Simulation summary

PBE0-D3(BJ)/SMD//B3LYP-D4 with no outer waters predicts that the aqueous equilibrium [Si(OH)4] + C2H2O4 ⇌ [Si(C2HO4)(OH)3(H2O)] (ligand, in any protonation state: oxalate) (remark: not checked against measurements, and ωB97M-V/SMD's mean absolute error on binding constants is 8.1 log units) has a log10 of the equilibrium constant at 25 °C of -8.0.
HSE predicts that N on O's site in InGaZnO4 (P2/m) (Ga and Zn ordered in rows, charge +1, spin 1, on the O site with 2 Ga and 2 Zn at a mean 1.99 Å, about Cs symmetry, nucleus: O with 2 Ga at 1.88 to 1.94 Å and 1 Zn at 2.05 Å, 2.83 Å from the atom with the most spin, mean of 2 alike) (remark: this charge is never the stable one) has an isotropic ¹⁷O hyperfine coupling a of -6.38 MHz, an axial ¹⁷O hyperfine coupling b (A∥ = a + 2b) of -4.88 MHz, a net spin on the atom (in its Voronoi cell) of 0.056 electrons, a net s spin on the atom (in its PAW sphere) of 0.002 electrons and a net p spin on the atom (in its PAW sphere) of 0.051 electrons.
r2SCAN-D4//ωB97X-D3(BJ) gives the gas-phase ion-pair formation e⁻ + MnCp(OH) → MnCp⁺ + OH⁻ + e⁻ (remark: not checked against measurements) a thermochemical threshold energy at 0 K of 9.28 eV.
optB88-vdW//r2SCAN+rVV10 gives the reaction MoCl5 → MoCl4* + Cl* at a full inhibitor layer of trichloro(propyl)silane (bound by Si(nPr)Cl3 → SiC3H7* + 3 Cl*; 2.0 per nm²), less one molecule per cell, on bare Mo(110) (1.54 nm² cell) (remark: not checked against measurements; the inhibitors move aside, over an unknown barrier; the reference layer relaxed to a lower form) a reaction energy (from the separated reactants to the adsorbed products) of -5.13 eV.
ωB97M-V//ωB97X-D3(BJ) predicts that gaseous TiCl3(NEtMe) (name: trichloro(ethylmethylamido)titanium) has a change in the anion's energy on relaxing from the neutral's geometry of -0.54 eV.
r²SCAN predicts that polar orthorhombic (Pca21) ZrO2 with Y on 12.5% of the cation sites and Nb on 12.5% of the cation sites (zero pressure, single Zr24Y4Nb4O64 SQS realization, uniform (no nucleation or domain walls) switching through the tetragonal phase) (remark: the same calculation in r2SCAN+rVV10 missed its lab check; real films switch at far lower fields) has an intrinsic coercive field from the path's steepest slope (forward) of 5.3 MV/cm and an intrinsic coercive field from the path's steepest slope (backward) of 7.2 MV/cm.
LAK on r2SCAN geometries predicts that the 36 Zn atoms in amorphous In-Ga-Zn oxide (In:Ga:Zn = 2:1:3) (defect-free, quenched sample 2) (remark: such values missed their lab check; a learned potential made the glass) has a mean size of the quadrupole coupling C_Q of ⁶⁷Zn (over all) of 19.8 MHz, a mean size of the quadrupole coupling C_Q of ⁶⁷Zn (over the 26 bonded to 4 O) of 19.9 MHz and a mean size of the quadrupole coupling C_Q of ⁶⁷Zn (over the 9 bonded to 5 O) of 19.4 MHz.
HISS gives a Si dangling bond (backed by three O) near the interface of SiO2 on Si(001) (model 3) (3.6 Å into the amorphous SiO2 from interface 2, total charge +1, reaction: Si-H + H on an anion → bare Si + H2) (remark: one path at one site in one model; the same calculation in HSE06 missed its lab check) a forward barrier of 0.85 eV, a reverse barrier of 0.43 eV and a reaction energy (final less initial state) of 0.42 eV.